Computed values

[PBEsol] TiTaAl4 [Amm2, #38], Zr replacing Ti, Zr doping level: 25%: density of states N(E) averaged over approximately EF ± 0.4 eV = 0.424 states/eV per atom
[PBE] Hf3ZrCN3 [Amm2]: density of states N(E) averaged over approximately EF ± 0.4 eV = 0.271 states/eV per atom, excess enthalpy over a mechanical mixture of Cmmm Hf4CN3 and Cmmm Zr4CN3 = -5.626 meV/atom
[SCAN] Nb3MoN4 [Pmm2], neutral Nb vacancy (site 3 of 3), 32-atom cell: density of states N(E) averaged over approximately EF ± 0.4 eV = 0.230 states/eV per atom
[revPBE+D3(BJ)] Au2CuSn3 [P-31m, #162], Ga replacing Au (site 1 of 3), Ga doping level: 25%: density of states N(E) averaged over approximately EF ± 0.4 eV = 0.387 states/eV per atom
[LDA] Ti2C [Fd-3m]: density of states N(E) averaged over approximately EF ± 0.4 eV = 0.524 states/eV per atom
[LAK] Hf3TaTi4Si8 [Pm, #6], neutral Ti vacancy defect (site 3 of 4), simulation box of 32 atoms: density of states N(E) averaged over approximately EF ± 0.4 eV = 0.356 states/eV per atom
[PBEsol] SrGa2H2 [P-3m1], Ta substituting for Sr, 1 in 8: density of states N(E) averaged over approximately EF ± 0.4 eV = 0.171 states/eV per atom
[PBE] Ag2CuAl3 [P3m1, #156], neutral Cu-on-Al antisite (next to 3 Ag and 9 Al), simulation box of 24 atoms: density of states N(E) averaged over approximately EF ± 0.4 eV = 0.321 states/eV per atom
[r2SCAN+SOC] TiNi3-type ThPd3 [P6_3/mmc, #194]: density of states N(E) averaged over approximately EF ± 0.4 eV = 0.211 states/eV per atom
[PBEsol] SnSi3CGe3 [Pmm2], neutral Sn-on-Si antisite (next to 2 C), 32-atom cell: density of states N(E) averaged over approximately EF ± 0.4 eV = 0.198 states/eV per atom
[LAK] NbReSi4 [P-1]: density of states N(E) averaged over approximately EF ± 0.4 eV = 0.162 states/eV per atom
[PBE] TiSSe, neutral S vacancy defect in a sheet, simulation box of 36 atoms (remark: doubtful): density of states N(E) averaged over approximately EF ± 0.4 eV = 0.315 states/eV per atom, electron spin polarization in an energy window around EF = 9.24 %, net spin magnetic moment per cell = 0.823 μ_B
[PBE] Li7Sn2 [Cmmm, #65]: density of states N(E) averaged over approximately EF ± 0.4 eV = 0.173 states/eV per atom
[PBE+D3(BJ)] Hf2TiSe6 [P-3m1], neutral Se vacancy (site 2 of 3), 36-atom cell (remark: doubtful): density of states N(E) averaged over approximately EF ± 0.4 eV = 0.308 states/eV per atom
[r2SCAN] ScTaPb3Ge [C2]: density of states N(E) averaged over approximately EF ± 0.4 eV = 0.500 states/eV per atom
[rev-vdW-DF2] TaMo3S8 [P-6m2, #187], N replacing S (site 4 of 4), N doping level: 4.17%: density of states N(E) averaged over approximately EF ± 0.4 eV = 0.190 states/eV per atom
[PBEsol] B1 YSe, neutral Y vacancy defect, simulation box of 32 atoms: density of states N(E) averaged over approximately EF ± 0.4 eV = 0.441 states/eV per atom
[r2SCAN] ordered Si0.5Sn0.5 [P3m1, #156], Al replacing Si (site 2 of 4), Al doping level: 25%: density of states N(E) averaged over approximately EF ± 0.4 eV = 0.189 states/eV per atom
[AM05] RuCuAl4 [P4/mmm, #123], neutral Cu vacancy defect, simulation box of 24 atoms: density of states N(E) averaged over approximately EF ± 0.4 eV = 0.401 states/eV per atom
[r2SCAN] B2 MgSc [Pm-3m, #221], Pb replacing Mg, substitution level 1/16: density of states N(E) averaged over approximately EF ± 0.4 eV = 0.954 states/eV per atom
[PBEsol] MoSiC2 [R3m, #160], In replacing Si, substitution level 1/7: density of states N(E) averaged over approximately EF ± 0.4 eV = 0.445 states/eV per atom
[PBEsol] TiMo2Si6 [C222, #21], neutral B interstitial, simulation box of 36 atoms: density of states N(E) averaged over approximately EF ± 0.4 eV = 0.330 states/eV per atom
[r2SCAN] TaC [P6_3mc, #186]: density of states N(E) averaged over approximately EF ± 0.4 eV = 0.339 states/eV per atom
[PBEsol] fluorite-type CoSi2 [Fm-3m, #225], Pd replacing Co, substitution level 1/8: density of states N(E) averaged over approximately EF ± 0.4 eV = 0.320 states/eV per atom
[PBE] Ir2PtNiSi4 [Pm, #6]: density of states N(E) averaged over approximately EF ± 0.4 eV = 0.250 states/eV per atom
[optB88-vdW] PdNiSi2 [Pmm2, #25], C replacing Si (next to 2 Ni, 4 Pd and 4 Si), C doping level: 25%: density of states N(E) averaged over approximately EF ± 0.4 eV = 0.329 states/eV per atom
[vdW-DF2] Cu7Zn [P2/m], neutral Zn vacancy, 32-atom cell: density of states N(E) averaged over approximately EF ± 0.4 eV = 0.287 states/eV per atom
[r2SCAN] MoRu5 [P-6m2, #187]: density of states N(E) averaged over approximately EF ± 0.4 eV = 0.842 states/eV per atom
[PBEsol] Hf2TiVO8 [P-1, #2] (remark: doubtful): density of states N(E) averaged over approximately EF ± 0.4 eV = 0.277 states/eV per atom, electron spin polarization in an energy window around EF = 95.97 %
[LDA] Fe2Co3Ni3 [P-4m2], Pd substituting for Ni (next to 4 Co, 4 Fe and 4 Ni), 16.7% Pd: density of states N(E) averaged over approximately EF ± 0.4 eV = 1.039 states/eV per atom, electron spin polarization in an energy window around EF = -31.89 %, net spin magnetic moment per cell = 22.68 μ_B, largest local magnetic moment (spin contribution) = 2.670 μ_B
[vdW-DF2] ordered NbW0.5Mo0.5S4 [Cm, #8] (remark: doubtful): density of states N(E) averaged over approximately EF ± 0.4 eV = 0.444 states/eV per atom
[PBE] Zr8CN7 [C2/m, #12], B replacing N (site 3 of 4), B doping level: 7.14%: density of states N(E) averaged over approximately EF ± 0.4 eV = 0.307 states/eV per atom